Calculated properties

With PBEsol, we obtain for the (010) facet of orthorhombic In₂BrI (#38) (9.3 Å thick film) an EA of 3.67 eV. With PET-OMat-S (machine-learned potential), we obtain for Pd_Au in A15 Zr₃Au (1/8 substitution) a substitution energy E_sub of 0.22 eV. Calculations on CrB-type TaB with PBEsol yield a density of states within about 0.2 eV of the Fermi energy of 0.212 states/eV per atom and a ⟨vF⟩ of 6.338 10⁵ m/s. Calculations on Mg substituting for Sc in C15 ScAl2 (Fd-3m) (1 in 8) with LDA yield a density of states within about 0.4 eV of the Fermi energy of 0.519 states/eV per atom. Calculations on GeSi9 (R3m) with PBE (remark: doubtful: it includes the strain energy of another functional's geometry) yield a formation enthalpy of 0.01 eV atom⁻¹. Calculations on orthorhombic Fe₃PtNi₂ (#65) with SevenNet-0 (machine-learned potential) yield a bulk elastic modulus of 159 GPa. Calculations on an isolated sheet of monoclinic HfPt₂S₆ (#12) (2-layer) with PBE yield a calculated bandgap energy of 1.00 eV. Calculations on an isolated sheet of rhombohedral AsSbSeTe₂ (#160) (3-layer) with PW91 (remark: doubtful) yield an EA of 4.15 eV. Calculations on cubic Al₄As₃P (#215) with HSE06 yield a calculated bandgap energy of 2.01 eV. Calculations on the (010) facet of monoclinic Ag₂CuSn (#11) (4.5 Å thick film) with r²SCAN yield an electron work function of 4.44 eV. Calculations on the (100) surface of AuAl (P21/m) (19.1 Å film) with PBE yield an electron work function of 4.26 eV. Calculations on orthorhombic SrAlInS₄ (#40) with PBE yield a mean Al–neighbor distance (4 nearest neighbors) of 2.288 angstrom. Calculations on the (110) facet of tetragonal NbP (#109) (5.9 Å thick film) with LDA (remark: doubtful: it includes the strain energy of another functional's geometry) yield a γ_surf of 2.60 J/m2. With vdW-DF-C09, we obtain for the (100) surface of TaWSi4 (Cmmm) (9.1 Å film) a density of states within about 0.2 eV of the Fermi energy of 0.505 states/eV per atom. With PBE, we obtain for the (100) facet of tetragonal Li₃PS₄ (#121) (8.4 Å thick film) an EA of 3.85 eV. Calculations on TiGeSi (F222) with PBEsol yield a density of states within about 0.2 eV of the Fermi energy of 0.361 states/eV per atom.